r2SCAN meta-GGA predicts that P on the Si site at the (131) twin boundary in C54 TiSi2 (substitution at the Si position 0.5 Å out of the GB plane, 1 solute/0.73 nm², a-axis shortest, c-axis longest) (remark: not checked against measurements) has a segregation energy from a substitutional site in bulk TiSi2 (negative if bound) of 0.07 eV.